## Ag 5-mer on clean Si(100) reconstructed p(2×2) with buckled dimers, lowest form found, unreacted with the surface
rev-vdW-DF2 results
remark: the same calculation in r2SCAN+rVV10 missed its lab check; may include a change of the surface itself
−E$_{form}$ per atom of the adsorbed cluster, relative to isolated adatoms (positive = stable): 0.22 eV
E$_{detach}$ (one atom to an isolated adatom): 0.30 eV